antipolar orthorhombic Pbca Hf₀.₅Zr₀.₅O₂ with a calcium cation fraction of 6.25% and a compensating oxygen-vacancy concentration of 3.12% of O sites, in-plane lattice fixed to the polar phase's (111) plane at 0% biaxial strain, most stable orientation of this phase, one Hf₁₅Zr₁₅Ca₂O₆₂ special quasirandom structure
functional: r²SCAN+rVV10
effective coordination number around Ca: 5.8
average bond length of Ca: 2.314 Å
effective coordination number around Hf: 6.6
average bond length of Hf: 2.125 Å
effective coordination number around Zr: 6.6
average bond length of Zr: 2.146 Å

Ca-doped polar orthorhombic HfO₂ (Pca2₁) with Ca on 6.25% of cation sites and charge-compensating vacancies on 3.12% of O sites, in-plane lattice fixed to the polar phase's (001) plane at -2% biaxial strain, most stable orientation of this phase, one Hf₃₀Ca₂O₆₂ special quasirandom structure
functional: r²SCAN+rVV10
effective coordination number around Ca: 5.8
average bond length of Ca: 2.302 Å
effective coordination number around Hf: 6.6
average bond length of Hf: 2.121 Å
effective coordination number around O: 3.4
average bond length of O: 2.125 Å

tetragonal (P42/nmc) ZrO2 with Ca on 3.12% of the cation sites and W on 3.12% of the cation sites, stress-free, one quasi-random Zr30CaWO64 cell
functional: r²SCAN+rVV10
effective coordination number around Ca: 7.7
average bond length of Ca: 2.344 Å
effective coordination number around Zr: 6.6
average bond length of Zr: 2.152 Å
effective coordination number around W: 4.1
average bond length of W: 1.825 Å